Simulation summary

| formula | symmetry | system | theory | result |
|---|---|---|---|---|
| LiCd2GaTe4 | I-42m | - | r2SCAN+rVV10 | calculated electronic band gap 1.8 eV |
| TiWSn4 | F222 | - | r2SCAN meta-GGA | volume per atom 21 Å³/atom |
| (001)-oriented NaCuTe surface | P4/nmm | - | r2SCAN+rVV10 | valence band maximum below the vacuum level 2.9 eV |
| PdWO4 | Cmcm | spin-restricted | r2SCANh | volume per atom 14 Å³/atom |
| Ti4Ta7Mn | P4_2/mmc | - | r2SCAN+DMFT at 600 K with a fixed double counting | spectral weight on magnetic ions normalised to the total at the poorer edge of the DMFT energy gap, assigned 0 if there is no gap or a broad band sets it 0.00 % |
| WNiRu | P4/nmm | - | r2SCAN meta-GGA | maximum on-site magnetic moment 0.64 μ_B; μ_0M_s 0.00 T; abs(P(EF)) 0.00 %; min(E_non-FM) − EFM -6 meV per magnetic atom |
| MgSnO | Pmma | - | r2SCAN+rVV10 | mass per unit volume 4.94 g cm⁻³; energy relative to competing phases 103 meV per atom; E_coh per atom 4.62 eV atom⁻¹; D(EF) 0.07 per eV per atom |
| LuGaHfO5 | P2/m | - | r2SCAN meta-GGA | total magnetic moment per atom 0.0 μ_B/atom |